orthorhombic Ni₆NbTa in #25 was studied in rSCAN, where its density of states within about 0.2 eV of the Fermi energy equals 0.593 states/eV per atom.

Within WC, IrO2 in P42/mnm is found to have a density of states within about 0.2 eV of the Fermi energy of 0.479 states/eV per atom.

Within PW91, hexagonal WP in #187 is found to have a density of states within about 0.2 eV of the Fermi energy of 0.399 states/eV per atom and an average electron speed at the Fermi level of 6.548 10⁵ m/s.

trigonal EuSiSb₂ in #156 was studied in GGA-PBE (remark: doubtful), where its density of states within about 0.2 eV of the Fermi energy equals 0.827 states/eV per atom and its spin polarization ratio near the Fermi energy equals 29.29 %.

Co2AlSi2 in P-3m1 (+3.38% shear strain between [11-20] and [0001]) was studied in LDA, where its density of states within about 0.2 eV of the Fermi energy equals 0.302 states/eV per atom.

hexagonal AgCo in #187 was studied in rSCAN, where its density of states within about 0.2 eV of the Fermi energy equals 0.504 states/eV per atom, its average electron speed at the Fermi level equals 5.520 10⁵ m/s, its spin polarization ratio near the Fermi energy equals -47.70 % and its largest single-site spin moment (m_max) equals 2.034 μB.

Within LDA, L10 CuNi ((001)-plane biaxial strain: -2.4%) (remark: doubtful) is found to have a density of states within about 0.2 eV of the Fermi energy of 1.009 states/eV per atom.

Within GGA-PBE, monoclinic Ru₅Nb₃MoTi in #6 (+1% [100] uniaxial strain) is found to have a density of states within about 0.2 eV of the Fermi energy of 0.705 states/eV per atom, a ΔE vs. the undeformed cell of 1.159 meV/atom and an applied uniaxial stress (σ > 0 for tension) of 2.307 GPa.